{"formula": "Zn6S3Se2Te", "sg": "P3m1, No. 156", "case": "neutral vacancy on the Se sublattice (VSe) (site 2 of 2), 36-atom cell, chemical potentials of the pure elements", "xc": "r²SCAN", "formation energy [eV]": 3.97}